DFT results

According to rev-vdW-DF2, InAlSe3 in Cmc21 has a bulk modulus of 33 GPa.
At the r2SCAN meta-GGA level, Mg3Cd5Se8 in Pm shows a lattice parameter a of 6.986 angstrom, a unit-cell parameter b of 8.589 angstrom and a lattice parameter c of 7.428 angstrom.
According to HSE06+D3(BJ), a Sb substitutional on Sn (site 1 of 2) in SnZrS3Se in P3m1, #156 (1 in 6) (remark: doubtful: the run may have ended in a false, metastable or unconverged electronic or spin state) has a calculated energy separation between the highest filled and lowest empty states of 0.000 eV, a total spin magnetic moment of the cell of 0.500 μ_B and a largest atomic spin magnetic moment of 0.088 μ_B.
At the HSE03 level, a vanadium substitutional on W in a sheet of WOF3 (1 in 4) shows a density of states N(E) averaged over approximately EF ± 0.4 eV of 0.122 states/eV per atom, a spin polarization near the Fermi level of 3.23 %, a total spin magnetic moment of the cell of 1 μ_B and a largest atomic spin magnetic moment of 1.476 μ_B.
According to HSE06 hybrid DFT, Al2Ga2TeSe5 in P1, #1 has a mean separation ⟨d⟩ between selenium and its 2 closest neighbors of 2.422 angstrom.
According to HSE06 hybrid DFT, Al substituting for Mg in MgTiTa in P4/nmm (5.56% Al) has a density of states N(E) averaged over approximately EF ± 0.4 eV of 0.639 states/eV per atom.
According to MS-PBEl, the (010) surface of Ge5S2SeTe2 in Cm, #8 (7.9 Å film) has an ionisation energy of 4.74 eV.
At the r2SCAN meta-GGA level, a neutral vacancy on the Ba sublattice in Ba4Sb3 in I-43d, #220 (28-atom cell) shows a density of states N(E) averaged over approximately EF ± 0.4 eV of 1.006 states/eV per atom.
At the r2SCANh level, neutral F at an interstitial site in B2PSb in R3m, #160 (32-atom cell) shows a calculated energy separation between the highest filled and lowest empty states of 0.000 eV.
At the DFT (PBEsol) level, Sr3Ca3As4P2 in P-62m shows a volume of 27.1 Å^3/atom.
At the DFT (PBEsol) level, an In substitutional on Sn in cubic antiperovskite SnBa3N (1 in 8) shows a ΔE_sub of 0.83 eV.
At the r2SCAN meta-GGA level, the (11-20) surface of Al4P3As in P3m1 (3.9 Å film) shows a calculated energy band gap of 2.51 eV.
According to r2SCAN+SOC, GaZn2Rh4Ti in P4/mmm, #123 has a density of states N(E) averaged over approximately EF ± 0.4 eV of 0.240 states/eV per atom.
At the DFT-LDA level, ZnIr4La2Ge3 in P-4m2, #115 shows a density of states N(E) averaged over approximately EF ± 0.4 eV of 0.551 states/eV per atom.
At the HSE06 hybrid DFT level, a Bi substitutional on Hf in SnHfSrRaO6 in F-43m, #216 (1 in 4) shows a calculated largest spacing between adjacent energy levels near the Fermi level of 2.794 eV, a calculated energy separation between the highest filled and lowest empty states of 0.594 eV, a total spin magnetic moment of the cell of 0.999 μ_B and a largest atomic spin magnetic moment of 0.242 μ_B.
According to r2SCAN-L, Al2Ru3Ti in Cmmm, #65 (remark: doubtful: it includes the strain energy of another functional's geometry) has a formation energy per atom of -0.75 eV per atom.